La4Bi2S9 (No. 62), Pb on the Bi site (Pb_Bi), Wyckoff position 4c at (0.43, 0.25, 0.44), growth conditions giving the defect its lowest formation energy by r2SCAN+rVV10 with HSE06 band edges (remark: further charges may be stable) => energy of defect formation with the Fermi level at the gap centre 0.40 eV
RbZn2(BO3)Cl2 (No. 155), H interstitial (H_i), optimal growth conditions for forming the defect by r2SCAN with HSE06 band edges => energy of defect formation with the Fermi level at the gap centre 1.30 eV
diamond-cubic Ge (Fd-3m), In on Ge's site, in the growth that favours it most by r2SCAN with HSE06 band edges => energy of defect formation with the Fermi level at the gap centre 0.48 eV
Y3AlO6 (No. 36), interstitial Y (Y_i), optimal growth conditions for forming the defect by r2SCAN with HSE06 band edges => energy of defect formation with the Fermi level at the gap centre 2.91 eV